Computed values

According to DFT-HSE06, AgAlGeSe4 (I-4) has a hole conductivity effective mass (directional harmonic mean) of 1.087 m_0.
According to PBEsol+D3(BJ), Al₂GaAs₃ (#20) has a hole conductivity effective mass (directional harmonic mean) of 0.197 m_0.